W$_3$Ir$_2$ZnC in Fd$\bar{3}$m, (3 3 1) face | PBEsol | specific surface energy: 2.7 J/m^2
CdB2O4 in I-4, (100) surface | r2SCAN (remark: may be polar) | specific surface energy: 2.5 J/m^2
Ta$_5$PtZn$_2$ in P$\bar{4}$m2, (2 0 1) face | r2SCAN | specific surface energy: 2.4 J/m^2
Cs$_2$NaYBr$_6$ in P2$_1$/c, (1 0 $\bar{1}$) face | r2SCAN | specific surface energy: 0.2 J/m^2